Computed values

Compound & System & Functional & Remark & Result \\
\hline
hydroxylated monoclinic HfO2(-111) with 2.3 terminal and 2.3 bridging OH/nm² & reaction Mo(CO)6 → Mo(CO)5* + CO (neutral ligand's displacement), 1.31 nm² cell & r2SCAN+rVV10 & not checked against measurements; the barrier may be largely the molecule's release from another site & apparent barrier referenced to separated reactants 0.23 eV; energy barrier of the reverse surface reaction, from adsorbed products 0.82 eV \\
thermal ALD of CoSi2 on Si-terminated CoSi2(111) from Co(CO)3(NO), then SiHCl3, then H2 & doses: 10 Pa for 2 s then 100 Pa for 10 s then 100 Pa for 10 s, with 5 s purges & a mean-field microkinetic model on optB88-vdW//rev-vdW-DF2 (worse than guessing on published processes) & this model missed its lab check; the model has no sink for the precursor's carbon, so any that stays limits growth; some by-products' volatility is assumed; no growth of CoSi2, with solid SiO2 favoured; that may be false, as this functional puts deposition too far uphill; not yet steady & net Co atom uptake per ALD cycle at 300 °C 0.047 atoms/nm²; net Si atom uptake per ALD cycle at 300 °C 0.094 atoms/nm²; net Co atom uptake per ALD cycle at 400 °C 0.11 atoms/nm²; net Si atom uptake per ALD cycle at 400 °C 0.11 atoms/nm² \\
a-InZnO (In:Zn = 2:1) & metal with a share of the trapped electrons at interstitial H (charge -1; with two electrons trapped on metals) & LAK on r2SCAN geometries & such values missed their lab check, which had only other elements; a learned potential made the glass; most sites may ionize in a larger cell; some sites aren't minima in HSE06; most sites include a lasting rearrangement of the glass; most sites are probably less stable than at charge +1 & average magnitude of C_Q = e²qQ/h for ¹¹⁵In over 13 sites where the species is In 229 MHz; ¹¹⁵In quadrupole coupling e²qQ/h (C_Q), smallest magnitude among 13 sites occupied by In 92 MHz; largest absolute ¹¹⁵In quadrupole coupling constant C_Q among 13 sites where the atom is In 442 MHz; variability (1 SD) in the magnitude of the ¹¹⁵In QCC (C_Q) across 13 In-occupied sites 105 MHz; mean absolute nuclear quadrupole coupling constant C_Q of indium-115 across the 3 sites with 3 bonded oxygen neighbours 251 MHz; mean absolute nuclear quadrupole coupling constant C_Q of indium-115 across the 6 sites with 4 bonded oxygen neighbours 279 MHz \\
gaseous MoCl4(OiPr) & name: tetrachloro(isopropoxo)molybdenum & ωB97X-D3(BJ) & - & vibrational zero-point energy 2.850 eV \\